First-principles data

Q: What does ωB97X-D3(BJ) give for gaseous SiH(NiPr2)⁺ (doublet, cation of: (diisopropylamido)hydridosilicon)?
A: The Si(center)–H(ligand) distance is 1.493 angstrom, the Si-N internuclear distance is 1.641 angstrom and the bond angle ∠(H–Si–N) is 118 degrees.